cubic La6LuScO2 (space group #225), +1% biaxial strain in the (001) plane, other dimensions held; PBEsol; density of states within about 0.2 eV of the Fermi level: 0.869 states/eV per atom; energy relative to the unstrained cell: 2.212 meV/atom; mean in-plane stress, positive in tension: 1.336 GPa
GeCu (space group P63/mmc); optB88-vdW; density of states within about 0.2 eV of the Fermi level: 0.355 states/eV per atom